DFT results

[r²SCAN with spin–orbit coupling] ZnMn2F6 [P42/mnm]: MAE/V = -0.081 MJ/m³, MAE = -0.029 meV per magnetic atom